* amorphous HfO2 with 6.7 OH per nm², carrying the product of O-H* + Ru(cymene)(chd) → O-Ru(cymene)(chd·H)*, reaction Ru(cymene)(chd·H)* + H2 → RuH(cymene)(chd·H)* + H* (with that H on an atom that held the fragment), 1.19 nm² cell, gas at 10 Pa: transition-state theory on rev-vdW-DF2//r2SCAN+rVV10 (remark: not checked against measurements; a lower path may exist; one patch of a glass that a learned potential made; with estimated vibrations) log10 of the rate constant of the reaction from the adsorbed state in s⁻¹ (250 °C) -1.6
* bare TiN(100) slab, reaction TiI4 → TiI3* + I* at a full inhibitor layer of butanethiol (bound by BuSH → C4H9S* + ½ H2; 5.6 per nm²), less one molecule per cell,, 1.78 nm² surface unit cell: rev-vdW-DF2//r2SCAN+rVV10 (remark: not checked against measurements; the inhibitors move aside, over an unknown barrier; the reference layer relaxed to a lower form) transition-state energy (relative to the separated reactants) 1.00 eV, activation barrier (from the adsorbed state) 1.51 eV, shift of the transition-state energy by the inhibitor (inhibited less uninhibited surface, each at its best site) 4.10 eV, reaction energy (from the separated reactants to the adsorbed products) 0.49 eV